{"formula": "Lu2OsIn", "sg": "P4/mmm", "xc": "r2SCAN+rVV10", "formation energy per atom [eV atom⁻¹]": -0.52}
{"formula": "Heusler Co2ZnGe", "xc": "DFT (r2SCAN)", "crystal density [g/cm^3]": 9.22, "energy above the lowest-energy combination of other phases [meV per atom]": 50, "E_coh [eV atom⁻¹]": 3.73, "density of states at the Fermi energy [per eV per atom]": 0.34}
{"formula": "weberite-type La3TaO7", "case": "Sc substitutional on Ta", "xc": "the study of a defect (r2SCAN, against HSE06's band edges)", "E_f(defect) at EF = (EV + EC)/2 for the most favorable chemical potentials [eV]": -0.72}
{"formula": "TaRhGa", "sg": "P-62m", "case": "(11-21)-oriented surface", "xc": "DFT (r2SCAN)", "surface energy σ [J/m²]": 2.04}
{"formula": "Rb5YO4", "sg": "Pmmn", "xc": "DFT (r2SCAN)", "shear modulus [GPa]": 8, "tensile modulus [GPa]": 23}
{"formula": "Ba5Ga5Sb", "sg": "P-6m2", "xc": "DFT (r2SCAN)", "average volume per atom [Å3/atom]": 30.9}
{"formula": "Mg2Zn", "sg": "Fm-3m", "xc": "DFT (r2SCAN)", "magnetization M [Bohr magnetons per atom]": 0.00}
{"formula": "YbCu4Ga8", "sg": "I4/mmm", "xc": "DFT (r2SCAN)", "formation energy per atom [eV atom⁻¹]": -0.21}
{"formula": "BiCuTe2", "sg": "Pnma", "xc": "hybrid DFT (HSE06)", "calculated Eg (direct) [eV]": 1.09}
{"formula": "Ca2PbO4", "sg": "Pbam", "xc": "DFT (r2SCAN)", "STH level depth [eV]": 0.69, "self-trapping energy EST of a hole [eV]": 0.21}
{"formula": "LaRhPdGe2", "sg": "P4/nmm", "case": "(112)-oriented surface", "xc": "the study of adsorption in HSE06+D4 (starting from r2SCAN's structures)", "ΔE_ads(CO) at the HSE06-D4 level [eV]": -1.90}
{"formula": "LuAl3C3", "sg": "P63/mmc", "xc": "the study of doping limits (r2SCAN, against HSE06's band edges)", "n-type doping limit (E_CBM − EF) [eV]": -1.04, "p-type Fermi-level pinning energy above the valence-band maximum [eV]": -0.20}
{"formula": "La3AgSnSe7", "sg": "P63", "case": "(10-11) surface", "xc": "r2SCAN+rVV10", "remark": "may be polar", "surface energy σ [J/m²]": 0.78}
{"formula": "Mg2HgS3", "sg": "Fdd2", "xc": "r2SCANh", "calculated band-gap energy [eV]": 2.79}
{"formula": "MgHgZn2Se4", "sg": "I-42m", "xc": "HSE06+D3", "calculated Eg (direct) [eV]": 2.08, "calculated band-gap energy (incl. SOC) [eV]": 1.94, "crystal density [g/cm^3]": 5.74, "energy above the lowest-energy combination of other phases [meV per atom]": 37}
{"formula": "Ag2ZnSnS4", "sg": "I-4", "xc": "HSE06+D3", "calculated band-gap energy [eV]": 1.74}